{"compound": "GeBi2Se2Te2", "system": "nanosheet", "method": "r²SCAN", "remark": "doubtful", "electron affinity [eV]": 5.31}
{"compound": "NbS2Cl2", "system": "nanosheet, in the NbS2Br2 lattice", "method": "r²SCAN", "electron affinity [eV]": 4.12}
{"compound": "GeSSe", "system": "sheet", "method": "GGA-PBEsol", "remark": "doubtful", "electron affinity [eV]": 5.55}
{"compound": "In2GaSe2S", "system": "nanosheet, ε = +1.5% along the shortest lattice translation, zero transverse strain", "method": "HSE06@PBE", "electron affinity [eV]": 4.19}
{"compound": "HfPtS2Se2", "system": "nanosheet", "method": "r²SCAN", "remark": "doubtful", "electron affinity [eV]": 5.21}
{"compound": "ordered InSe0.75S0.25", "system": "nanosheet", "method": "r²SCAN", "remark": "doubtful", "electron affinity [eV]": 4.27}
{"compound": "lead sulfide (PbS)", "system": "nanosheet", "method": "HSE06@PBE", "electron affinity [eV]": 2.56}
{"compound": "tin platinum sulfide (SnPtS4)", "system": "nanosheet", "method": "GGA-PBE", "electron affinity [eV]": 4.91}